Simulation summary

| Formula | Space group | Functional | Result |
|---|---|---|---|
| Be1 Cd1 Te2 | Pmn2_1 | r²SCAN+rVV10 | elastic modulus c11 78.3 GPa; elastic modulus c12 22.4 GPa; elastic modulus c13 35.2 GPa; elastic modulus c22 95.5 GPa; elastic modulus c23 42.4 GPa; elastic modulus c33 71.9 GPa |
| Bi2 In1 Ni1 O6 | Pc | r²SCAN+U | elastic modulus c46 -1.7 GPa |
| Ca2 Pd2 Zn3 | C2/m | r2SCAN meta-GGA | elastic modulus c44 44.7 GPa; elastic modulus c55 28.4 GPa; elastic modulus c66 24.9 GPa; elastic modulus c15 3.9 GPa; elastic modulus c25 7.2 GPa; elastic modulus c35 15.7 GPa |
| Hf1 Nb4 Ta5 | P4/mmm | r2SCAN meta-GGA | elastic modulus c11 262 GPa; elastic modulus c12 124 GPa; elastic modulus c13 143 GPa; elastic modulus c33 244 GPa; elastic modulus c44 41.9 GPa; elastic modulus c66 50.3 GPa |